Calculated properties

* tetragonal AuNiSn4 in P4/mmm, #123: PET-OMat-S (machine-learned potential) frequency of the lowest Γ-point optical mode (negative values denote imaginary frequencies) 48.07 cm-1
* hexagonal CuSiTa in P63/mmc, #194: DFT-HSE06 frequency of the lowest Γ-point optical mode (negative values denote imaginary frequencies) 120.2 cm-1
* SrCa3Po4 in Pm-3m: PET-MAD-S 1.6 (machine-learned potential) frequency of the lowest Γ-point optical mode (negative values denote imaginary frequencies) 42.52 cm-1
* tetragonal ordered Mg0.5Zn0.5S in P-4m2, #115: DFT-HSE06 frequency of the lowest Γ-point optical mode (negative values denote imaginary frequencies) 105.1 cm-1
* monoclinic AsS3Sc3 in P21/m, #11: DFT-PBEsol frequency of the lowest Γ-point optical mode (negative values denote imaginary frequencies) 59.93 cm-1
* Tl3Bi3Te5Se in Cm: DFT-PBEsol frequency of the lowest Γ-point optical mode (negative values denote imaginary frequencies) 30.76 cm-1
* Rh2AuGe in Fm-3m: DFT-HSE06 frequency of the lowest Γ-point optical mode (negative values denote imaginary frequencies) 129.4 cm-1
* rhombohedral NaO6ScSn2 in R3, #146: SevenNet-l3i5+D3(BJ) (machine-learned potential) frequency of the lowest Γ-point optical mode (negative values denote imaginary frequencies) 150.8 cm-1
* monoclinic ordered In0.8Al0.2N in Cm, #8: PET-OMat-S+D3(BJ) (machine-learned potential) frequency of the lowest Γ-point optical mode (negative values denote imaginary frequencies) 91.84 cm-1
* monoclinic PbPd6SnZn4 in C2/m, #12: PET-OMat-S (machine-learned potential) frequency of the lowest Γ-point optical mode (negative values denote imaginary frequencies) -33.73 cm-1
* monoclinic CdCu2S2Se2Si in C2, #5: PET-OMat-S (machine-learned potential) frequency of the lowest Γ-point optical mode (negative values denote imaginary frequencies) 48.86 cm-1
* monoclinic Al4In2PSb5 in Cm, #8: MACE-MPA-0 (machine-learned potential) frequency of the lowest Γ-point optical mode (negative values denote imaginary frequencies) 40.37 cm-1
* CClN in I4mm: SevenNet-0+D3(BJ) (machine-learned potential) frequency of the lowest Γ-point optical mode (negative values denote imaginary frequencies) 94.30 cm-1
* rhombohedral Cr3Hf2N7Ti2 in R3m, #160: MACE-MPA-0 (machine-learned potential) frequency of the lowest Γ-point optical mode (negative values denote imaginary frequencies) 54.44 cm-1
* tetragonal Bi2PbSr in P4/mmm, #123: DFT (LDA) frequency of the lowest Γ-point optical mode (negative values denote imaginary frequencies) 46.55 cm-1
* cubic BBi2Pd6 in Fm-3m, #225: PET-OMat-S (machine-learned potential) frequency of the lowest Γ-point optical mode (negative values denote imaginary frequencies) 50.87 cm-1